Q: What does PET-MAD-S 1.6 (machine-learned potential) give for CsIBrF [I4/mmm]?
A: The GH is 7.08 GPa, the VRH Young's modulus is 18.87 GPa, the highest phonon frequency at q = 0 for the cell used in the calculation is 266.5 cm⁻¹, the mixing energy relative to CsI2F and CsBr2F in the P4/mmm structure is -14.86 meV atom⁻¹ and the ν (Hill average) is 0.332.

Q: What does mBEEF give for Hf3Nb3B4 [Amm2]?
A: The DOS near EF (about ±0.4 eV) is 0.565 states/eV per atom and the mixing energy relative to Nb3B2 and Hf3B2 in the P4/mbm structure is -13.22 meV atom⁻¹.